Formula  Space group  System  Method  Calculated lowest direct bandgap [eV]
GeSi7  Amm2  at a pressure of 4.5 GPa  HSE06@PBE  1.126